r2SCAN gives Mo₂C (space group Pbcn, No. 60) (ζ-Fe₂N type, a < c < b, tensile σ along [001] only, all other stress components zero) a volumetric strain at a tensile strain of 1% of 0.4 %, a volumetric strain at a tensile strain of 2.5% of 1.1 %, a volumetric strain at a tensile strain of 5% of 2.2 %, a volumetric strain at a tensile strain of 7.5% of 3.4 %, a volumetric strain at a tensile strain of 10% of 4.5 % and a volumetric strain at a tensile strain of 12.5% of 5.5 %.
HSE06 predicts that K on the Ga site in wurtzite GaN (space group P6₃mc, No. 186) (charge 0, spin 1, about Cs symmetry, nucleus: Ga with 4 N at 1.92 to 1.94 Å, 1.94 Å from the atom with the most spin, mean of 2 alike) has a CQ(⁶⁹Ga) of 16.0 MHz, an asymmetry parameter of the electric-field-gradient (EFG) tensor of 0.75, a N↑ − N↓ in the atom's Voronoi cell of -0.007 electrons, a spin-up minus spin-down s occupation in the atom's PAW sphere of -0.005 electrons, a PAW-sphere p spin population of the atom of -0.013 electrons and a d-orbital spin population in the atom's PAW sphere of 0.007 electrons.